Formula  Space group  Functional  Remark  Polycrystalline P-wave velocity [km s⁻¹]  Polycrystalline shear wave velocity [km s⁻¹]  θ_D from elastic constants [K]  lab value
coloradoite (HgTe)  -  DFT-PBEsol  doubtful  2.702  1.209  124.6  longitudinal speed of sound 2.76 km/s (298 K), Debye temperature 142 K (sphalerite, 0 K)
monoclinic Al7As2InP4Sb2  No. 8  PET-OMAD-S (machine-learned potential)  -  5.529  3.031  350.6  -
monoclinic As3B5GaSb3  No. 8  MACE-MPA-0 (machine-learned potential)  -  5.276  2.698  346.6  -
orthorhombic AlAsGaIn2Sb3  No. 38  MACE-MPA-0 (machine-learned potential)  -  3.832  2.039  214.9  -
cubic InN  -  DFT-PBE  -  5.338  2.783  367.0  InN (wurtzite, P63mc): Debye temperature 660 K (calorimetric, calorimetry)
Pd  -  DFT-PBE  -  4.416  1.911  258.9  longitudinal speed of sound 4540 m/s (fcc, 293 K), transverse speed of sound 1900 m/s (fcc), Debye temperature 274 K (bulk value)
Li4Zn4As3P  P-43m  DFT-PBE  -  5.094  3.126  397.6  -
triclinic indium aluminum gallium phosphide In4AlGaP6  No. 1  PET-OMAD-S (machine-learned potential)  -  5.113  2.759  319.7  -
monoclinic aluminum indium gallium arsenide AlIn2Ga5As8  No. 8  MACE-MPA-0 (machine-learned potential)  -  4.396  2.343  266.2  -
monoclinic Al2As2Ga2PSb  No. 3  GFN1-xTB (tight binding)  -  4.768  2.469  287.2  -
monoclinic In4S3Se  No. 6  DFT-PBEsol  -  3.272  1.900  218.4  -
monoclinic indium aluminum gallium nitride In3AlGaN5  No. 8  PET-OMAD-S (machine-learned potential)  -  6.164  3.247  453.8  -